First-principles data

| Formula | Space group | Functional | Magnetic moment [μB/atom] |
|---|---|---|---|
| mercury iodide HgI₂ | No. 164 | r2SCAN+rVV10 | 0.00 |